{"formula": "Cs2AuAs", "sg": "Cmcm, orthorhombic", "xc": "HSE06", "lattice constant a [Å]": 11.17, "unit cell dimension b [Å]": 7.873, "cell length c [Å]": 6.865, "density [g/cm³]": 5.914, "mean nearest-neighbor separation [Å]": 3.117, "mean separation ⟨d⟩ between arsenic and its 2 closest neighbors [Å]": 2.501}
{"formula": "SnSi3C2Ge2", "sg": "C2, monoclinic", "case": "silicon-site gallium (site 1 of 2), 1/18 substitution", "xc": "r²SCAN", "lattice constant a [Å]": 11.10, "unit cell dimension b [Å]": 5.104, "cell length c [Å]": 5.170, "avg. dopant–NN distance (2 neighbors) [Å]": 2.052, "relative change in volume per atom [%]": 0.596}
{"formula": "HfTiVSe6", "case": "2D slab", "xc": "r²SCAN", "lattice constant a [Å]": 3.593, "unit cell dimension b [Å]": 18.61, "thickness between the outermost atoms [Å]": 3.168}
{"formula": "copper aluminum ditelluride", "sg": "I-42d, tetragonal", "xc": "HSE06", "lattice constant a [Å]": 6.071, "cell length c [Å]": 12.01, "expt.": "a = 5.976, c = 11.8 Å (chalcopyrite, 298 K)"}
{"formula": "wurtzite gallium nitride", "case": "gallium-site zirconium, 1/18 substitution", "xc": "r²SCAN", "lattice constant a [Å]": 3.223, "cell length c [Å]": 5.239, "avg. dopant–NN distance (4 neighbors) [Å]": 2.064, "relative change in volume per atom [%]": 3.109}
{"formula": "Ta4VN5", "sg": "P-6m2, hexagonal", "case": "vanadium-site bismuth, 1/4 substitution", "xc": "r²SCAN", "lattice constant a [Å]": 2.937, "cell length c [Å]": 14.36, "avg. dopant–NN distance (6 neighbors) [Å]": 2.346, "relative change in volume per atom [%]": 3.439}
{"formula": "Mg5ZnO6", "sg": "P-4m2, tetragonal", "case": "oxygen-site nitrogen (site 1 of 3), 1/12 substitution", "xc": "HSE06", "lattice constant a [Å]": 5.579, "cell length c [Å]": 5.625, "avg. dopant–NN distance (4 neighbors) [Å]": 2.016, "relative change in volume per atom [%]": 0.772}
{"formula": "Hf2MoPt", "sg": "Fm-3m, cubic", "case": "hafnium-site zirconium, 12.5% Zr-doped", "xc": "r²SCAN", "lattice constant a [Å]": 6.576, "avg. dopant–NN distance (8 neighbors) [Å]": 2.857, "relative change in volume per atom [%]": 0.340}
{"formula": "CoPt5Ni4", "sg": "P4/mmm, tetragonal", "case": "platinum-site zinc (site 2 of 3), 20% Zn-doped", "xc": "PBEsol", "lattice constant a [Å]": 2.671, "cell length c [Å]": 17.64, "avg. dopant–NN distance (12 neighbors) [Å]": 2.545, "relative change in volume per atom [%]": -2.281}
{"formula": "Cd2HgSe3", "sg": "Imm2, orthorhombic", "case": "mercury-site arsenic, 1/5 substitution", "xc": "r²SCAN", "lattice constant a [Å]": 4.384, "unit cell dimension b [Å]": 13.11, "cell length c [Å]": 6.112, "avg. dopant–NN distance (4 neighbors) [Å]": 2.697, "relative change in volume per atom [%]": 0.677}
{"formula": "W2MoSiC4", "sg": "P3m1, trigonal", "xc": "r²SCAN", "lattice constant a [Å]": 3.129, "cell length c [Å]": 11.44, "density [g/cm³]": 9.243, "mean nearest-neighbor separation [Å]": 1.962, "shortest interatomic distance d_min [Å]": 1.880}
{"formula": "stannite Cu2CdSnTe4", "xc": "r²SCAN", "lattice constant a [Å]": 6.259, "cell length c [Å]": 12.36, "expt.": "a = 6.198, c = 12.256 Å (stannite, 300 K)"}